We ran r²SCAN+rVV10 on the (112) surface of Li7CuGa8S16 (P-4) and found that its surface energy is 0.75 J/m².